Simulation summary

rev-vdW-DF2 predicts that the reaction CoO(CH2CHCH2)* → Co(CH2CHCH2)* + O* on Co(0001) has a d(Co–O) at the transition state for the bond being cleaved of 2.60 Å, a modulus of the imaginary harmonic frequency of the transition structure on a rigid slab of 82 cm-1, a q_ads(TS), net Bader charge of -1.09 e and a ZPE(TS) − ZPE(reactant state) of -0.02 eV.

rev-vdW-DF2 predicts that detachment of NO from surface-bound Co(NO), with both NO and Co staying adsorbed, on Co/Si-terminated CoSi(100) (remark: an earlier saddle may be higher) has a d(Co–O) at the transition state for the bond being cleaved of 2.57 Å, a modulus of the imaginary harmonic frequency of the transition structure on a rigid slab of 89 cm-1, a q_ads(TS), net Bader charge of -0.57 e and a ZPE(TS) − ZPE(reactant state) of -0.02 eV.